## amorphous InGaZnO4 of low density (4.75 g/cm³), O atom (bonded to 4 In at 2.05 to 2.52 Å), defect-free, quenched sample 1
r²SCAN results
remark: such values missed their lab check; a learned potential made the glass; the sign means little, as η is near 1
C_Q(¹⁷O): -1.96 MHz
η (EFG): 0.95

## amorphous InGaZnO_x (In/Ga/Zn molar ratio 4/2/3), O atom (bonded to 3 In and 1 Zn at 1.95 to 2.28 Å), defect-free, quenched sample 3
r²SCAN results
remark: such values missed their lab check; a learned potential made the glass
C_Q(¹⁷O): -2.16 MHz
η (EFG): 0.68

## amorphous InGaZnO_x (In/Ga/Zn molar ratio 5/1/6), O atom (bonded to 1 In and 3 Zn at 1.99 to 2.14 Å), defect-free, quenched sample 4
r²SCAN with semicore states results
remark: such values missed their lab check; a learned potential made the glass
C_Q(¹⁷O): 3.51 MHz

## amorphous In-Ga oxide (In:Ga = 1:1), O atom (neighbours Ga at 1.84 Å (which has 4 O), Ga at 1.88 Å (4 O), In at 2.08 Å (5 O); 3.06 Å from the defect) at interstitial H (charge -1; as H on metal; nearest metals In at 1.7 Å, In at 2.0 Å, Ga at 3.2 Å, Ga at 3.5 Å and In at 3.5 Å)
r²SCAN results
remark: such values missed their lab check; a learned potential made the glass; usually not the lowest form at this charge; includes a lasting rearrangement of the glass
C_Q(¹⁷O): 5.82 MHz
η (EFG): 0.26

## amorphous Ga-Zn oxide (Ga:Zn = 5:1), O atom (neighbours Ga at 1.85 Å (which has 5 O), Ga at 1.89 Å (5 O), Ga at 1.89 Å (5 O); 3.82 Å from the defect) at an O vacancy holding one H (charge -1; as H on metal; the missing O was bonded to 2 Ga and 1 Zn; nearest metals Ga at 1.2 Å, Ga at 1.8 Å, Zn at 2.5 Å, Ga at 3.3 Å and Ga at 3.3 Å)
r²SCAN results
remark: such values missed their lab check; a learned potential made the glass; metals trap two of the electrons, and in HSE06 such forms are almost never as stable as charge +1; the sign means little, as η is near 1
C_Q(¹⁷O): 3.89 MHz
η (EFG): 0.93

## amorphous Ga-Zn-O with Ga:Zn = 1:5, O atom (bonded to 4 Zn; 3.80 Å from the defect) at interstitial H (charge +1; as a hydroxyl; nearest metals Zn at 2.4 Å, Zn at 2.5 Å, Zn at 2.5 Å, Zn at 2.6 Å and Zn at 2.6 Å)
HSE06 on r²SCAN geometries results
remark: such values missed their lab check; a learned potential made the glass
C_Q(¹⁷O): 1.29 MHz

## amorphous Ga-Zn-O with Ga:Zn = 1:1, O atom (bonded to 1 Ga and 2 Zn; 3.06 Å from the defect) at an O vacancy holding two H (charge +2; as one H on metal and a hydroxyl; the missing O was bonded to 2 Ga and 2 Zn; nearest metals Ga at 1.8 Å, Zn at 2.6 Å, Zn at 2.9 Å, Ga at 3.0 Å and Zn at 3.1 Å)
HSE06 on r²SCAN geometries results
remark: such values missed their lab check; a learned potential made the glass
C_Q(¹⁷O): 4.34 MHz

## amorphous InGaZnO_x (In/Ga/Zn molar ratio 1/3/6), O atom (bonded to 1 Ga and 2 Zn; 3.05 Å from the defect) at an O vacancy (charge +2; the missing O was bonded to 1 Ga and 3 Zn; nearest metals Zn at 1.9 Å, Zn at 2.4 Å, Ga at 2.8 Å, Zn at 3.0 Å and Zn at 3.1 Å)
r²SCAN results
remark: such values missed their lab check; a learned potential made the glass
C_Q(¹⁷O): 6.04 MHz
η (EFG): 0.32

## amorphous InGaZnO_x (In/Ga/Zn molar ratio 10/1/1), O atom (bonded to 4 In at 2.12 to 2.52 Å), defect-free, quenched sample 4
HSE06 on r²SCAN geometries results
remark: such values missed their lab check; a learned potential made the glass
C_Q(¹⁷O): 1.32 MHz

## am-Ga2O3, O atom (bonded to 4 Ga; 2.24 Å from the defect) at an O vacancy holding one H (charge +1; as H on metal; the missing O was bonded to 3 Ga; nearest metals Ga at 1.8 Å, Ga at 1.9 Å, Ga at 2.4 Å, Ga at 3.3 Å and Ga at 3.6 Å)
HSE06 on r²SCAN geometries results
remark: such values missed their lab check; a learned potential made the glass
C_Q(¹⁷O): 2.62 MHz

## amorphous InGaZnO_x (In/Ga/Zn molar ratio 1/2/1), O atom (bonded to 1 In, 1 Ga and 1 Zn at 1.84 to 2.10 Å), defect-free, quenched sample 3
r²SCAN results
remark: such values missed their lab check; a learned potential made the glass
C_Q(¹⁷O): 5.47 MHz
η (EFG): 0.40

## amorphous In-Zn oxide (In:Zn = 1:3), O atom (bonded to 2 In and 2 Zn; 3.28 Å from the defect) at an O vacancy holding one H (charge +1; as H on metal; the missing O was bonded to 4 Zn; nearest metals Zn at 1.7 Å, Zn at 2.0 Å, Zn at 2.4 Å, Zn at 2.6 Å and Zn at 3.4 Å)
LAK on r²SCAN geometries results
remark: such values missed their lab check; a learned potential made the glass; includes a lasting rearrangement of the glass
C_Q(¹⁷O): 2.81 MHz

## amorphous In-Ga-O with In:Ga = 3:1, O atom (bonded to 3 In; 2.71 Å from the defect) at an O vacancy holding two H (charge 0; as two H on metals; the missing O was bonded to 2 In and 2 Ga; nearest metals Ga at 2.1 Å, In at 2.1 Å, Ga at 2.2 Å, In at 2.5 Å and Ga at 3.3 Å)
r²SCAN results
remark: such values missed their lab check; a learned potential made the glass
C_Q(¹⁷O): -4.22 MHz
η (EFG): 0.82

## amorphous In-Ga-Zn oxide (In:Ga:Zn = 2:1:1), O atom (bonded to 1 In and 2 Ga; 2.87 Å from the defect) at interstitial H (charge +1; as a hydroxyl; nearest metals In at 2.6 Å, In at 2.8 Å, In at 2.8 Å, In at 3.0 Å and Ga at 3.1 Å)
r²SCAN results
remark: such values missed their lab check; a learned potential made the glass
C_Q(¹⁷O): 6.41 MHz
η (EFG): 0.26

## amorphous InGaZnO_x (In/Ga/Zn molar ratio 1/1/2), O atom (bonded to 2 In and 1 Zn; 3.17 Å from the defect) at an O vacancy holding one H (charge +1; as H on metal; the missing O was bonded to 1 In, 1 Ga and 2 Zn; nearest metals Zn at 1.9 Å, Zn at 1.9 Å, In at 2.3 Å, Ga at 2.9 Å and Ga at 3.6 Å)
r²SCAN results
remark: such values missed their lab check; a learned potential made the glass
C_Q(¹⁷O): 6.64 MHz
η (EFG): 0.26

## amorphous InGaZnO_x (In/Ga/Zn molar ratio 2/2/1), O atom (bonded to 1 In, 1 Ga and 1 Zn; 2.51 Å from the defect) at interstitial H (charge +1; as a hydroxyl; nearest metals Zn at 2.3 Å, In at 2.5 Å, Zn at 2.6 Å, In at 2.6 Å and In at 2.8 Å)
HSE06 on r²SCAN geometries results
remark: such values missed their lab check; a learned potential made the glass
C_Q(¹⁷O): 5.62 MHz

## amorphous In2O3, O atom (bonded to 4 In at 2.06 to 2.28 Å), defect-free, quenched sample 4
r²SCAN results
remark: such values missed their lab check; a learned potential made the glass
C_Q(¹⁷O): -2.54 MHz
η (EFG): 0.87

## amorphous InGaZnO_x (In/Ga/Zn molar ratio 1/3/2), O atom (bonded to 1 In, 2 Ga and 1 Zn; to 1 In and 2 Ga without the defect; 2.27 Å from the defect) at an O vacancy (charge +2; the missing O was bonded to 1 In, 1 Ga and 1 Zn; nearest metals Zn at 2.4 Å, In at 2.5 Å, Ga at 2.8 Å, Zn at 3.1 Å and Zn at 3.3 Å)
LAK on r²SCAN geometries results
remark: such values missed their lab check; a learned potential made the glass
C_Q(¹⁷O): -2.44 MHz